First-principles data

AlClI2* → AlClI* + I* on Al/Sc-terminated Al3Sc(111) by rev-vdW-DF2 → transition-state Al–I bond length for the bond being broken 3.40 Å, magnitude of the imaginary frequency at the transition state in the rigid-slab approximation 64 cm-1, net atomic Bader charges summed over the adsorbate in the transition state -1.17 e, ZPE difference between transition state and initial state -0.01 eV
gas-phase reaction RhCl(CO)2 → RhCl(CO) + CO by a collision-limit estimate on ωB97M-V//PBE0-D3(BJ) (remark: not checked against measurements; unsure, as CCSD(T) disagrees; spin-orbit coupling is treated only roughly) → common logarithm of an upper bound on the high-pressure-limit rate constant in s⁻¹ at 200 °C -1.1, common logarithm of an upper bound on the high-pressure-limit rate constant in s⁻¹ at 300 °C 2.1, common logarithm of an upper bound on the high-pressure-limit rate constant in s⁻¹ at 400 °C 4.4